First-principles data

Q: What does PBE0@PBE give for ordered In1.5Ga0.5O3 (space group R3, no. 146) (+3.38% shear strain between [0001] and [11-20])?
A: The computed band gap is 3.3 eV.

Q: What does PBEsol0 give for SbPbPO6 (space group P312, no. 149) (on the lattice of SbPbAsO6)?
A: The computed band gap is 3.9 eV.